Simulation summary

When SnSi₅C₆ in No. 156 (+0.75% biaxial strain parallel to (0001)) is calculated with PBE, the harmonic mean of the directional hole effective masses is 0.620 m0, the elastic strain energy is 1.930 meV per atom and the mean in-plane normal stress in the tension-positive convention is 3.644 GPa.
We ran MACE-MPA-0 (machine-learned potential) on CuInCr₄S₈ in No. 216 and found that its average volume per atom is 18.6 Å³/atom.